Calculated properties

At the rev-vdW-DF2//r²SCAN+rVV10 level, the reaction Hf(HCOO)2* + 2 F* → Hf vacancy + HfF2(HCOO)2(g) at a top Hf atom (originally bonded to 6 F) on a-HfF4 (periodic surface cell, 1.39 nm² in area) (remark: not checked against measurements; one site of one small amorphous model) shows a desorption energy of the volatile etch product of 2.89 eV. At the PBEsol on r²SCAN geometries level, an intrinsic stacking fault (ISF) on the (111) plane of random zincblende Zn0.667Be0.333Se (no solute redistribution) (remark: the same calculation in r2SCAN missed its lab check) shows an excess energy of the fault per unit area of 19.5 mJ/m². At the HSE06 (relaxed in HSE06) level, interstitial F in amorphous In-Ga-Zn oxide (In:Ga:Zn = 3:2:1) (at a site where it rests at charge -1 as a fluoride ion, with F bonded to In at 2.18 Å, In at 2.38 Å, Fermi level at the conduction band minimum, against ½F2) (remark: a learned potential made the glass; not checked against measurements; one site in one model) shows a charged-state formation energy (q = -1) of -2.85 eV. According to r²SCAN+rVV10, the reaction O-H* + Hf(NMe2)4 → O-Hf(NMe2)3* + HNMe2 (Hf(NMe2)4 = tetrakis(dimethylamido)hafnium) at a full inhibitor layer of bis(dimethylamino)dimethylsilane (bound by SiMe2(NMe2)2 + H* → SiC4H12N* + C2H7N; 1.7 per nm²) on amorphous HfO2 with 6.7 OH per nm² (1.19 nm² cell) (remark: includes a rearrangement of the surface; one patch of a glass that a learned potential made) has a Bader charge of the reacting O atom at the transition state of -1.34 e, a Bader charge of the reacting H atom at the transition state of 0.57 e, a Bader charge of the reacting Hf atom at the transition state of 2.49 e and a Bader charge of the reacting N atom at the transition state of -1.25 e.